orthorhombic Bi$_3$Sc$_4$Se (Cmmm) was studied in r²SCAN+rVV10, where its reflectance (λ = 450 nm) equals 43 %, its reflectance (λ = 550 nm) equals 41 %, its reflectance (λ = 633 nm) equals 41 % and its reflectance (λ = 650 nm) equals 41 %.